Simulation summary

- hexagonal LaH3O3, (0001) slab, 9.5 Å film: GW (G0W0 from PBEsol) (remark: doubtful) calculated band gap 6.3 eV
- Ga3ZnSc3Ge2 in P-62m, No. 189: r2SCAN volume 18 Å³ per atom
- Ni2YSiP in I4mm, No. 107: MACE-MPA-0 (machine-learned potential) lowest optical phonon at the zone centre (negative if imaginary) 126.5 cm⁻¹
- Al5NiHf in P4/mmm, No. 123, Zr_Hf, 1 in 4: LDA (remark: doubtful: it includes the strain energy of another functional's geometry) substitution energy -0.4 eV
- AlZrSc in I4mm, No. 107, (100) slab, 11.0 Å film: PBEsol density of states within about 0.2 eV of the Fermi level 1.047 states/eV per atom
- Al6Ni in R-3, No. 148: PBEsol reflectance at 589 nm 73.60 %, refractive index at 589 nm 2.978, extinction coefficient at 589 nm 5.413, refractive index at 193 nm 0.379, extinction coefficient at 193 nm 2.367
- ZrGe (zirconium monogermanide) in Cmcm, No. 63, (010) slab, 15.1 Å film: r²SCAN+SOC density of states within about 0.2 eV of the Fermi level 0.526 states/eV per atom
- PdCr2Te6 in P-31m, No. 162, two-dimensional crystal, 1 layer: r²SCAN+rVV10 work function 5.3 eV
- Sn4Au5 in I4/m, No. 87, (001) slab, 8.1 Å film: r2SCAN work function 4.5 eV
- Sc3As2 in Pnma, No. 62, (010) slab, 7.7 Å film: r²SCAN+D3(BJ) density of states within about 0.2 eV of the Fermi level 0.763 states/eV per atom
- Na4TiO4 (sodium orthotitanate) in P-1, No. 2, V_O^{0} (site 2 of 4), 36-atom cell, from the pure elements: HSE06 (remark: doubtful: it includes the strain energy of another functional's geometry) formation energy 5.7 eV
- Ga2In2P3As in Cm, No. 8, Cd_In (next to 4 P), 1 in 8: r²SCAN+rVV10 substitution energy 1.0 eV
- Ni3Fe2Mn in C2/m, No. 12: SOGGA magnetic moment 1.7 μB per atom
- AlB3N2P2 in Cm, No. 8, two-dimensional crystal, 2 layers: TASK (remark: doubtful) ionization energy 5.3 eV
- GaAl3In6P10 in Pm, No. 6: PBE0-1/3 calculated band gap 3.1 eV
- TiPdAu in I4mm, (110) surface, 9.4 Å film: LDA (remark: doubtful: it includes the strain energy of another functional's geometry) surface energy 1.8 J/m²
- copper molybdate-III in P-1, No. 2, Li_Mo, 1 in 4: r²SCAN+rVV10 (remark: not the ground state; doubtful: it includes the strain energy of another functional's geometry) substitution energy 8.2 eV
- RuTa2 in P4/mmm, No. 123, (110) slab, 4.5 Å film: HSE06 calculated band gap 0.0 eV
- InAuCa in Pnma, No. 62, Pb_In, 25% Pb: LDA density of states within about 0.4 eV of the Fermi level 0.452 states/eV per atom
- Ga4CuIr2Sr in R-3m, No. 166, (11-20) slab, 10.6 Å film: HSE06 density of states within about 0.2 eV of the Fermi level 0.333 states/eV per atom
- La4MnOS6 in P63mc: PBEsol (remark: not the ground state) calculated widest gap near the Fermi level 0.917 eV, calculated gap between filled and empty levels 0.917 eV
- Zn5Mg2S7 in R3m, No. 160, V_Zn^{0} (site 1 of 5), 42-atom cell: M05-2X (remark: doubtful: the moment doesn't fit the electron count, so bands are partly filled on this k-mesh) calculated widest gap near the Fermi level 3.102 eV, calculated gap between filled and empty levels 0.000 eV, net spin moment of the cell 1 μB, largest spin moment on one atom 0.216 μB
- Zn2Zr3La2 in R3m, No. 160, (11-20) slab, 5.1 Å film: PBEsol density of states within about 0.2 eV of the Fermi level 1.284 states/eV per atom
- Sn2GaIn6 in C2/m, No. 12: r2SCAN formation energy 0.1 eV per atom
- Cu4Ag5 in Fmm2, No. 42, (010) slab, 11.8 Å film: HSE06 work function 4.2 eV
- Al2Zn2Ca in I4/mmm, No. 139, (100) slab, 6.1 Å film: HISS density of states within about 0.2 eV of the Fermi level 0.506 states/eV per atom
- Ga6PAs5 in C2, No. 5, V_As^{0} (site 3 of 3), 36-atom cell, from the pure elements: r²SCAN+D3(BJ) (remark: doubtful: it includes the strain energy of another functional's geometry) formation energy 4.0 eV
- Co3N (tricobalt nitride) in P6322, No. 182, As_Co, 1 in 18: PBEsol density of states within about 0.4 eV of the Fermi level 1.196 states/eV per atom, spin polarisation near the Fermi level -38.43 %, net spin moment of the cell 11.04 μB, largest spin moment on one atom 1.026 μB
- Ni5Sc4La in P4/mmm, No. 123: SOGGA density of states within about 0.4 eV of the Fermi level 0.720 states/eV per atom
- InBa3Se4Cl in I4/mcm, No. 140, Sn_In, 1 in 4: r2SCAN lattice constant a 8.609 Å, lattice constant c 15.31 Å, mean distance from the doped site to its 4 nearest neighbours 2.635 Å, change in volume per atom 0.747 %
- Hg5CdO6 in P-1, No. 2: SevenNet-0+D3(BJ) (machine-learned potential) volume 16 Å³ per atom
- Cu2NiRu in R3m, No. 160, (11-20) slab, 3.9 Å film: HSE03 calculated band gap 0.0 eV